Calculated properties

PET-OMat-S (machine-learned potential) run on Sc3RuCoAl3Ga (Pm, monoclinic), Pm order with 67% unlike pairs finished: highest Γ-point phonon frequency of the simulation cell = 344.4 cm⁻¹, energy relative to the P-6 ordering = 24.91 meV atom⁻¹